Crystal; Symmetry; Theory; Result
rhombohedral ThGeOTe2; R-3m; r²SCAN+rVV10; "density 7.22 g/cm³; cohesive energy 5.27 eV/atom; states at Fermi level 0.233 per eV per atom"
BaGd2PtO5; P4/mbm; r2SCAN meta-GGA; net magnetic moment 0.00 μB per atom
tetragonal Mg3Cd3Se2S4; P-4m2; HSE06 hybrid DFT; theoretical band gap 2.35 eV
tetragonal Bi2CuO2Br3; P-4; vdW-DF3-opt2; net magnetic moment 0.00 μB per atom
rhombohedral Fe3Al2Cr3O12; R3; r2SCAN meta-GGA; "largest atomic moment 3.79 μB; lead of parallel spins over the best other order -168 meV per magnetic atom"
trigonal Si4BiAs5; P-3m1; r²SCAN+rVV10; energy above competing phases 59 meV/atom
orthorhombic Hf3Nb6Se; Cmcm; r2SCAN meta-GGA; net magnetic moment 0.00 μB per atom
tetragonal Ba3Mn4Ni2P6; I4/mmm; r2SCAN meta-GGA; formation energy -0.99 eV per atom